1. pseudomorphic Ru on Au(100), 3 monolayers: r2SCAN+rVV10 work function 4.62 eV, min. distance, first deposited layer to substrate gold atoms 2.83 Å, mean Bader charge per first-layer atom 0.16 e, magnitude of the Hirshfeld spin moment per top-layer atom 1.50 μ_B, top-layer d-band center, ε_d − E_F -1.25 eV